Computed values

[HSE06] Sn₃Si₄Ge₇ in No. 146, neutral vacant Si site (site 1 of 2), relative to the pure elements, supercell of 28 atoms (remark: doubtful: it includes the strain energy of another functional's geometry): formation energy = 3.2 eV
[PBEsol] Ti₂TaBi in No. 123: bulk modulus = 133 GPa
[r2SCAN+rVV10] Fe₇Ir in No. 139: density of states within about 0.4 eV of the Fermi level = 0.644 states/eV per atom, spin polarisation near the Fermi level = -43.57 %, largest spin moment on one atom = 2.923 μB
[r²SCAN] ScNb₂O₆ in No. 14, (0 0 1) facet, 5.7 Å thin film: calculated band gap = 0.0 eV
[PBEsol] Rh6Al2B in Fm-3m: density of states within about 0.2 eV of the Fermi level = 0.702 states/eV per atom, shear modulus (Hill average) = 101.8 GPa, Young's modulus (Hill average) = 267.7 GPa, elastic constant C11 = 345.1 GPa, elastic constant C12 = 188.4 GPa, elastic constant C44 = 121.3 GPa
[MS0] Ta₄Mo₅ in No. 139, (1 1 0) facet, 13.6 Å thin film: work function = 4.6 eV
[PET-MAD-S 1.6 (machine-learned potential)] TaPd₂ in No. 139, (0 0 1) facet, 16.7 Å thin film: surface energy = 2.0 J/m²
[HSE06] PdNi₃N in No. 12: density of states within about 0.4 eV of the Fermi level = 0.570 states/eV per atom